Computed values

formula, case, theory, remark, "ionisation energy (from the bulk band edge, mean of both faces) [eV]"
a free-standing (100) film of 6 cation layers cut from monoclinic (P21/c) ZrO2, with 1 H2O taken up on each face per 28 Å² cell, r²SCAN+rVV10, the same calculation in HSE06 missed its lab check; sensitive to the arrangement of H; the k-mesh can miss a band edge, 6.92